{"formula": "Ga2AlP3", "sg": "No. 156", "xc": "r²SCAN", "m_e* [m_0]": 0.39}
{"formula": "W3MoSe8", "sg": "No. 25", "case": "uniaxially strained by +0.8% along [100]", "xc": "rev-vdW-DF2", "remark": "doubtful", "m_e* [m_0]": 0.75}
{"formula": "Y2Al5BN8", "sg": "No. 156", "case": "under 9 GPa pressure", "xc": "GGA-PBE", "m_e* [m_0]": 0.39}
{"formula": "NaLaHf2O6", "sg": "No. 121", "case": "uniaxially strained by -1% along [001]", "xc": "GGA-PBEsol", "remark": "doubtful", "m_e* [m_0]": 1.12}
{"formula": "Mo2SSe3", "sg": "No. 164", "xc": "PBE+D3(BJ)", "m_e* [m_0]": 0.59}
{"formula": "GaAlO3", "sg": "No. 8", "case": "+1.5% isotropic strain within the (001) plane", "xc": "GGA-PBEsol", "m_e* [m_0]": 0.31}
{"formula": "demicheleite-(I) (BiSI)", "sg": "Pnma", "case": "-4.5% uniaxial strain along [100]", "xc": "DFT-LDA", "remark": "doubtful: it relaxed to a cell whose proportions differ from the given one's by over 8%", "m_e* [m_0]": 0.26}
{"formula": "YAlO3", "sg": "No. 62", "case": "uniaxially strained by +1% along [001]", "xc": "GGA-PBEsol", "remark": "doubtful", "m_e* [m_0]": 1.43}